Calculated properties

Compound; Symmetry; Method; Remark; Energy of mixing from Sc2ZrCoCu2Al3 and Li2ZrCoCu2Al3 in the Amm2 structure [meV/atom]
LiScZrCoCu2Al3; Pm, #6; r²SCAN+rVV10; doubtful: the cell and its end members may not have kept one structure; 27.93